Computed values

## La2Pt4GeAs3 (space group P-4m2)
r2SCAN meta-GGA results
states at Fermi level with spin-orbit coupling: 0.38 per eV per atom

## GaAg2GeTe4 (space group I-4)
r2SCAN+rVV10 results
states at Fermi level with spin-orbit coupling: 0.59 per eV per atom

## NiPd12Au6 (space group R-3)
r2SCAN meta-GGA results
states at Fermi level with spin-orbit coupling: 0.79 per eV per atom

## Sn2ZnIr2RhY3 (space group Amm2)
r2SCAN meta-GGA results
states at Fermi level with spin-orbit coupling: 0.56 per eV per atom